formula; space group; method; density of states within about 0.2 eV of the Fermi energy [states/eV per atom]; isotropically averaged Drude plasma energy [eV]; basal-plane Drude plasma energy ħω_p [eV]; c-axis Drude plasma frequency [eV]; product of resistivity and electron mean free path, averaged over directions [10⁻¹⁶ Ω m²]; ρλ figure of merit for basal-plane transport [10⁻¹⁶ Ω m²]
BaCuGaSn2; #107; r²SCAN; 0.324; 5.220; 5.885; 3.532; 16.67; 13.47